PBEsol predicts that a random distribution of silicon vacancies in hexagonal dipalladium silicide (No. 189) (37% of Si sites, equivalent to 12.2 per 100 total lattice sites) (remark: the lattice partly rebuilt itself on relaxing; a cell changed shape, which a film might not allow) has a shortest Si–Si distance of 2.62 angstrom, a closest Si···Pd contact of 2.27 angstrom and a shortest Pd–Pd distance of 2.52 angstrom. r2SCAN+rVV10 gives anatase TiO<sub>2</sub>:Bi,H (1 Bi replacing Ti, 1 interstitial H, 8-formula-unit cell) (most favorable arrangement found, P1 symmetry, no external stress, a ≤ b in the ideal anatase frame) (remark: not checked against measurements) a lattice parameter along the a axis of 3.757 angstrom, a lattice parameter b of 3.758 angstrom, a lattice parameter c of 10.346 angstrom, a volume per f.u. of 36.51 Å3 and a maximum deviation of the cell angles from 90° of 1.1 deg. r2SCAN+rVV10 gives the clean Pt(110) surface after uptake of 1.1 Cl atoms/nm² (A = 0.87 nm² per surface cell) (remark: its electronic state is in doubt; r2SCAN+rVV10's magnetism here may be an artefact) a q_Cl from Bader charge analysis, averaged over added Cl with 2 Pt in the first coordination shell of -0.34 e and a ⟨d(Cl–Pt)⟩ for added Cl bonded to 2 Pt of 2.374 angstrom. r2SCAN+rVV10 predicts that the reaction Si-O + H2 → Si-H + H-O of one molecule with one Si-O bond in phosphosilicate glass with one P to eight Si (modelled as Si32P4O74) (at one 1.63 Å bond picked for a low product, with the attacked Si bonded to 4 O, and the leaving O to 2 Si at an angle of 156° to the bond) (remark: not checked against measurements; the glass is a bond-switching model) has an E(pre-reaction complex) − E(empty glass) − E(free molecule) of 0.23 eV. B2GP-PLYP-D3(BJ)//ωB97X-D3(BJ) predicts that gaseous Bi(SiH3) (name: (silyl)bismuth) (remark: not checked against measurements) has an IP_vert of 7.71 eV, an AIE of 7.53 eV, an EA_v of 1.45 eV, an adiabatic electron affinity E<sub>ea</sub> of 1.52 eV and an anion VDE of 1.60 eV. r2SCAN+rVV10//rev-vdW-DF2 predicts that Si<sub>2</sub>Cl<sub>6</sub>* -> SiCl<sub>2</sub>SiCl<sub>3</sub>* + Cl* on δ-Ni<sub>2</sub>Si(100) with Ni termination, in the b < a < c setting (remark: not checked against measurements; a pose with a barely broken bond is lower) has a surface reaction energy ΔE, each adsorbate in its own cell of -1.72 eV. vdW-DF2 predicts that clean Si-Co-Si trilayer-terminated CoSi<sub>2</sub>(111) with adsorbed NH (molecular adsorption, coverage 0.91 nm⁻²) (remark: a bond of the surface opens) has a d<sub>min</sub>(N_ads-Si_surf) of 1.97 angstrom. transition-state theory on r2SCAN+rVV10 gives the ligand transfer F* + BCl3 → Cl* + BFCl2, which hands Cl to a top Hf atom (originally bonded to 6 F) on HfF<sub>4</sub> in amorphous form (A = 1.39 nm² per surface cell) (remark: this method missed its lab check on barriers; a ligand has nearly transferred in the adsorbed state; a lower path may exist; much of the barrier may be the way back from a partly reacted state; one site of one small amorphous model) a log10 of the rate constant (s⁻¹) from the adsorbed state at 150 °C of 12.0. r2SCAN ΔSCF on HSE06 geometries gives a Ga atom (bonded to 3 As at 2.38 to 2.44 Å; 3.2 Å from the defect's centre; 3.9 Å into the In0.5Ga0.5As from the interface) at an As vacancy (charge +1; 1.9 Å into the In0.5Ga0.5As from the interface) in a stack of Al2O3 on cation-terminated In0.5Ga0.5As(001) (remark: atoms' shifts narrowly missed their lab check; one small model of the interface; the alloy is an ordered stand-in) a defect-induced shift in the Ga 2p binding energy of the same atom of 0.46 eV. PBE0-D3(BJ) on r2SCAN+rVV10 geometries predicts that the reaction Si-O + HF → Si-F + H-O of one molecule with one Si-O bond in amorphous Zn<sub>2</sub>SiO<sub>4</sub> network (at a representative 1.65 Å Si–O bond, with the attacked Si coordinated by 4 O, and the leaving O by 1 Si and 2 Zn at 117° and 134° to that bond) (remark: a learned potential made the glass; the highest of 3 saddles) has a calculated zone-center band gap of the transition-state supercell of 4.80 eV. RPBE ΔSCF on r2SCAN+rVV10 geometries gives an F atom (bonded to Si) of intact adsorbed SiF4 on uncovered (110) face of molybdenum (adsorbate coverage of 0.89 per nm²) (remark: not checked against measurements; at best metastable, as a reacted form is lower) a ΔBE(F 1s) vs. F bonded to Si in SiF<sub>4</sub>(g) (adsorbate-free surface work function Φ added) of -4.06 eV. LAK on r2SCAN geometries gives a Ga atom (bonded to 4 O at 1.82 to 1.85 Å) (the lower in coupling of 2 such) in indium gallium oxide (amorphous, 1 In per 5 Ga) (pristine structure from quench run 2) (remark: such values missed their lab check; a learned potential made the glass) a ⁷¹Ga quadrupolar coupling constant C_Q of -9.5 MHz. RPBE//rev-vdW-DF2 predicts that Al(CH<sub>3</sub>)<sub>2</sub>Cl(a) → Al(CH<sub>3</sub>)<sub>2</sub>(a) + Cl(a) on the Al-terminated (110) face of Al<sub>3</sub>Ti (remark: only an estimate, as no saddle converged; the top lies below the separated reactants or products) has a transition-state level on the energy profile, with the gas-phase reactant as zero of -0.25 eV. LC-ωPBE-D3(BJ)/SMD//B3LYP-D4 predicts that the NbO(OH)₂-NHNbO(OH)₂ + H₃PO₄ reaction in water (Nb–N cleavage, cluster model of an oxidized Nb nitride surface) (3 additional explicit water molecules, 1 M etchant, alternative to the lowest pathway found, incoming group binds to the metal first) (remark: this method missed its lab check; the metal has fewer neighbors than in many solids, so may react far more easily than its film; the metal may hold too few waters; ωB97M-V's barriers on metals are below measured ones; forms with a further bridge, which can be much lower, were left out) has a Gibbs free energy of activation ΔG‡ at 25 °C for the greatest climb from the reactants or any previously reached minimum of 40.8 kJ mol⁻¹. HSE06-D3(BJ)//r2SCAN+rVV10 predicts that the etch step (*O)2SiF2 + HCl(g) → (*O)SiClF2 + *OH (HCl breaking the Si-O back bond) on α-quartz SiO2(0001) with 9.7 geminal silanols per nm² (1.44 nm² cell) (remark: r2SCAN+rVV10 missed its lab check on barriers; a higher saddle may lie on the way; the saddle covers only a later part of the step) has an activation barrier relative to the adsorbed state of 1.67 eV and an energy of the TS referenced to the separated reactants of 1.15 eV. r2SCAN on HSE06 geometries predicts that a substitutional carbon impurity at the oxygen site in rutile stannic oxide (charge -1, spin 1/2, about C2v symmetry, nucleus: O with 3 Sn at 2.07 Å, 3.42 Å from the atom with the most spin, mean of 2 alike) (remark: in a test radical the isotropic part was over 25% off the all-electron value) has a ¹⁷O A<sub>iso</sub> of -2.09 MHz and an anisotropic ¹⁷O hyperfine coupling constant b (A∥ = a + 2b) of -1.42 MHz. PBE0-D3(BJ) gives the gas-phase reaction BiMe2(OMe) → BiMe2 + OMe (remark: not checked against measurements) a bond dissociation enthalpy at 298 K of 234.6 kJ mol⁻¹ and an entropy of reaction at 298 K and 1 bar of 163 J/(mol K). r2SCAN gives cubic cadmium(II) telluride (No. 216) (pure shear stress on the (111) plane in the [11-2] direction) (remark: not checked against measurements; another distortion may set in much earlier) an engineering shear strain at peak shear stress of 49 %. r2SCAN predicts that Al<sub>0.75</sub>Sc<sub>0.25</sub>N (wurtzite), Ca content 4.17% and Hf content 4.17% of cation sites (fully relaxed, single Al<sub>32</sub>Sc<sub>12</sub>Hf<sub>2</sub>Ca<sub>2</sub>N<sub>48</sub> SQS, single domain) (remark: not checked against measurements) has an e33 piezoelectric coefficient of 2.22 C/m², an e31 piezoelectric coefficient of -0.68 C/m², an e15 piezoelectric coefficient of -0.29 C/m² and a piezoelectric stress constant e<sub>31</sub>,f of a clamped thin film of -1.91 C/m². r2SCAN+rVV10 gives the etch step (*Si)SiBr3 + HBr(g) → *SiH + SiBr4(g) (HBr breaking the last Si-Si back bond; once the site has reacted with 2 HBr) on (100) silicon with a 2×1 dimer reconstruction and every dimer atom singly H-terminated (1.18 nm² slab model) a Si-Br distance at the transition state (a bond that the reaction forms) of 3.04 Å, a Si-H distance at the transition state (a bond that the reaction forms) of 2.41 Å, a bromine–hydrogen separation in the transition state for the bond that breaks of 1.80 angstrom, a TS bond distance of the Si–Si bond cleaved in the reaction of 2.92 angstrom and a TS imaginary frequency (lower bound) of 630 1/cm. ωB97M-V/SMD//B3LYP-D4 gives the Sn–O bond-breaking reaction of HF with the Sn(OH)<sub>3</sub>-OSn(OH)<sub>2</sub>CH<sub>3</sub> cluster (Sn-oxo photoresist model) in water (3 extra explicit H2O, [etchant] = 1 M, incoming ligand coordinates to the metal first) (remark: this method missed its lab check; in ωB97M-V/SMD it lies below a neighboring minimum, so is no barrier from that side; includes the metal's uptake of water; the metal may hold too few waters; forms with a further bridge, which can be much lower, were left out) a TS3 free energy vs. free reactants (Sn-O bond rupture, 25 °C) of -38.3 kJ mol⁻¹. r2SCAN+rVV10 predicts that Al<sub>0.75</sub>Sc<sub>0.25</sub>N (wurtzite), Zn content 8.33% and Hf content 8.33% of cation sites (zero external stress, random alloy modelled by one Al<sub>28</sub>Sc<sub>12</sub>Hf<sub>4</sub>Zn<sub>4</sub>N<sub>48</sub> SQS) has a density (ρ) of 4.349 g/cm3, an effective polar phonon frequency normal to the c axis of 591 1/cm and an effective polar phonon frequency (∥ c) of 469 1/cm. LAK with a full core hole on r2SCAN geometries gives an O atom (neighbours Ga at 1.81 Å (which has 4 O), Zn at 1.89 Å (3 O), In at 2.08 Å (5 O)) in reduced-density amorphous InGaZnO<sub>4</sub> (ρ = 5.24 g cm⁻³) (defect-free, melt-quenched sample 4, broadened by 1 eV, energy scale aligned to the experimental peak of ZnO) (remark: such values missed their lab check; a learned potential made the glass) an E<sub>onset</sub> (O K-edge, σ = 0.25 Mb) of 532.37 eV, a centroid energy of the O K-edge absorption spectrum between 528 and 548 eV of 538.14 eV, an E<sub>peak</sub> (O K-edge XAS, peak 1 of 3) of 533.6 eV, an O K-edge XAS peak position (peak 2 of 3) of 535.2 eV and an O K-edge absorption peak energy (3rd of 3 peaks) of 537.1 eV. r2SCAN ΔSCF predicts that P on N's site next to P on N's site in wurtzite GaN (P63mc) (charge 0, atom: N with 4 Ga at 1.92 to 1.95 Å, 3.3 Å from the defect) (remark: such values missed their lab check) has a N 1s binding energy shift with respect to the pristine bulk of -0.09 eV, a N 1s initial-state CLS vs. defect-free bulk of -0.08 eV and a core-hole screening component of the nitrogen 1s XPS chemical shift vs. the defect-free crystal of -0.01 eV.